Simulation summary

gas-phase exchange Pt(CH3)2(cod) + AlI3 = Pt(CH3)(cod)I + Al(CH3)I2, cod: 1,5-cyclooctadiene; PW6B95-D3(BJ)//ωB97X-D3(BJ) (remark: not checked against measurements); reaction enthalpy at 298 K: -25.3 kJ/mol
Ca-doped wurtzite ZnO with Ca on 8.33% of cation sites, (0001) film biaxially strained by 0%, one Zn44Ca4O48 SQS, P reversal in 48 f.u., lowest path found, path unconstrained; HSE06 on r²SCAN+rVV10 geometries (remark: not checked against measurements); switching barrier: 50.6 meV per formula unit
thermal ALD of Rh on Rh(100) from Rh(acetylacetonate)(CO)2, followed by H2, doses: 10 Pa for 2 s then 100 Pa for 10 s, with 5 s purges, acac: acetylacetonate; a mean-field microkinetic model on optB88-vdW//rev-vdW-DF2 (worse than guessing on published processes) (remark: this model missed its lab check; the model has no sink for the precursor's carbon, so any that stays limits growth; saturation is unsure, as dense layers rebuild the surface; no growth of Rh, with solid C favoured; that may be false, as this functional puts deposition too far uphill); net Rh growth per cycle (100 °C): 0.11 atoms/nm²
bare, unpassivated NiSi(010) (space group No. 62, Pnma setting, b shortest), surface Ni atom (bonded to 4 Si, and to N and Ta of the adsorbate; 0.4 Å above the adsorbate-free surface's top heavy atom) beside reacted Ta(NMe2)5 (split into C8H24N4Ta (on Ni and Si) and C2H6N (on Ni and Si)), coverage 0.44 × 10¹⁴ cm⁻²; RPBE ΔSCF on r²SCAN+rVV10 geometries (remark: its lab check passed, but had no case like this; the thin slab distorts; the surface is metastable, as it has a lower form; other products may be lower); core-level Ni 2p3/2 binding-energy shift (relative to the substrate's own line): -0.55 eV
interstitial H near the interface of amorphous Al2O3 on SnO(001), 4.9 Å into the amorphous Al2O3 from interface 2, bonded to 1 O at charge +1, bonded to 2 Al at charge -1; HSE06+D3(BJ) (remark: one site in one model; its depth differs with its charge; this method missed its lab check); effective correlation energy U (charge 0): -2.75 eV
near-interface C dangling bond backed by three Si, SiO2 on the polar faces of 4H-SiC, model 2, 0.8 Å into the 4H-SiC from interface 2, the C face, (000-1), of 4H-SiC against SiO2, total charge 0, reaction: C• + H2 → C-H + H; RPBE (remark: one path at one site in one model; no saddle lies above both ends; the same calculation in HSE06 missed its lab check); energy of the transition state relative to the neutral dangling bond alone and H2 in the gas: 1.35 eV
monoclinic HfO2 (P21/c), W on Hf's site next to interstitial O, charge -1, spin 1/2, about C1 symmetry, nucleus: Hf with 8 O at 2.06 to 2.44 Å, 3.4 Å from the atom with the most spin; PBEsol on HSE06 geometries; net spin on the atom (in its Voronoi cell): 0.006 electrons
gallium nitride (GaN), In–Si complex (In_Ga–Si_Ga), charge +1, C1 symmetry, local vibrational mode: the 6th highest of 7, in a phonon gap; r2SCAN meta-GGA (remark: its lab check passed, but had no case like this); harmonic wavenumber: 398 cm-1; harmonic wavenumber (³⁰Si in place of ²⁸Si at the defect's Si): 392 cm-1